First-principles data

tetragonal SnS2 (I-42d), (110) surface plane, 5.7 Å thick film | HSEsol | ionization potential (IP): 6.51 eV [lab value: SnS2 (P-3m1): ionisation energy = 6.44 eV (single crystal, 300 K, slight surface contamination, possible band bending, XPS)]
ordered W0.5Mo0.5SSe, sheet, +2.25% in-plane biaxial strain | DFT (LDA) | ionization potential (IP): 5.72 eV
ordered PtSe0.5S0.5Te, sheet | HSE06@PBE (remark: doubtful) | ionization potential (IP): 6.12 eV
MgCd2ZnS2O2 (Amm2), (110) surface, 3.5 Å film | DFT-PBE | ionization potential (IP): 5.83 eV
GaAl2P3 (Imm2), (100) surface, 5.8 Å film | HSE06@PBE | ionization potential (IP): 6.01 eV
tetragonal Li3PS4 (I-42m), (100) surface plane, 13.9 Å thick film | DFT-PBEsol | ionization potential (IP): 5.72 eV
rhombohedral ordered InP0.5As0.5 (R3m), (11-20) surface plane, 6.4 Å thick film | PBE+D3(BJ) | ionization potential (IP): 5.06 eV
B1 PbSe, (110) surface plane, 4.3 Å thick film | HSEsol | ionization potential (IP): 5.26 eV
TiSnS4 (Imma), (110) surface, 7.6 Å film | DFT-PBE | ionization potential (IP): 6.20 eV
trirutile CoTa2O6, (001) surface plane, 18.0 Å thick film | DFT (r2SCAN) | ionization potential (IP): 5.96 eV
Pb2SeTe (P-1), (001) surface, 21.8 Å film | HSE06@PBE | ionization potential (IP): 4.35 eV
hexagonal SiC (P-6m2), (11-20) surface plane, 7.7 Å thick film | HSE03 | ionization potential (IP): 5.57 eV [lab value: SiC (phase not stated): ionisation energy = 6.5 eV (approximate value)]
monoclinic ZrO2 (P21/c), (001) surface plane, 10.4 Å thick film | SCAN | ionization potential (IP): 7.35 eV
SrGeTeS6 (P312), (11-20) surface, 12.7 Å film | DFT-PBE (remark: doubtful: the cells may differ in a second way, such as a distortion that only some of them made, so their differences needn't come from the stated change) | ionization potential (IP): 6.34 eV
monoclinic HfSnO4 (P21/c), (001) surface plane, 10.7 Å thick film | DFT-PBEsol | ionization potential (IP): 6.73 eV
cubic SnOS (P213), (001) surface plane, 8.6 Å thick film | DFT-PBEsol | ionization potential (IP): 6.01 eV
rhombohedral Sn3S2Se4 (R3), sheet, 1L nanosheet | PBE+D3(BJ) (remark: doubtful) | ionization potential (IP): 6.20 eV
GaSe, neutral Se vacancy in a sheet, calculated in a cell of 32 atoms | DFT-PBEsol (remark: doubtful) | ionization potential (IP): 5.44 eV
Tl2CdGeTe4 (I-42m), (100) surface, 12.5 Å film | DFT-PBE | ionization potential (IP): 5.27 eV
monoclinic Hf2ZrS6 (C2/m), sheet, 2-layer | HSE06@PBE | ionization potential (IP): 6.88 eV
YSc4N5 (I4/m), (110) surface, 5.1 Å film | LAK | ionization potential (IP): 4.18 eV
trigonal SnGe2SeTe2 (P3m1), (11-20) surface plane, 6.2 Å thick film | DFT (LDA) | ionization potential (IP): 4.78 eV
trigonal ordered Cd0.5Hg0.5S0.5Te0.5 (P3m1), (11-20) surface plane, 6.5 Å thick film | PW91 | ionization potential (IP): 5.48 eV
trigonal ordered InAs0.5Sb0.5 (P3m1), (11-20) surface plane, 9.0 Å thick film | revPBE+D3(BJ) | ionization potential (IP): 4.85 eV
ScAlN2 (P3m1), (11-20) surface, 5.0 Å film | DFT-PBEsol | ionization potential (IP): 4.31 eV
rhombohedral In2O3, (0001) surface plane, 7.4 Å thick film | r2SCAN+rVV10 | ionization potential (IP): 6.75 eV [lab value: In2O3 (Ia-3): ionisation energy = 8.15 eV]
orthorhombic CdSb (Pbca), (001) surface plane, 8.5 Å thick film | DFT (r2SCAN) | ionization potential (IP): 4.73 eV
rhombohedral NaLuS2 (R-3m), (11-20) surface plane, 3.9 Å thick film | DFT-PBEsol | ionization potential (IP): 5.77 eV
monoclinic Mg5Zn2O7 (C2/m), (100) surface plane, 9.4 Å thick film | DFT (r2SCAN) | ionization potential (IP): 4.79 eV
trigonal ordered Mg0.25Cd0.25Zn0.5O (P3m1), (11-20) surface plane, 6.6 Å thick film | DFT-PBEsol | ionization potential (IP): 5.94 eV
trigonal BiYO3 (P3m1), (11-20) surface plane, 5.6 Å thick film | DFT-PBE | ionization potential (IP): 4.22 eV
trigonal TlAlPAs (P3m1), (11-20) surface plane, 8.2 Å thick film | DFT-PBEsol | ionization potential (IP): 5.19 eV